| crystal | space group | system | method | remark | electron effective mass [m_0] |
|---|---|---|---|---|---|
| Al4Ga4S4SeTe3 | P3m1, #156 | ε_[11-20] = -1.5%, uniaxial | rev-vdW-DF2 | doubtful | 0.48 |
| C18H12N4 | P-1 | at 2 GPa | HISS | - | 0.93 |
| Na3O4Re | Imm2, #44 | - | HSE | doubtful | 4.82 |
| Cd2Zn4S3Se3 | P3m1 | - | HSE | - | 0.16 |